CaAg2Ga2 (space group P4/nmm) by SevenNet-0 (machine-learned potential) => V/N 21 Å³ per atom
Sr2Ni3 (space group P-3m1) by PBEsol => V/N 24 Å³ per atom